First-principles data

At the r2SCAN meta-GGA level, the (311) surface of MgRh2S4 in Fd-3m shows a surface energy per unit area of 1.1 J/m2.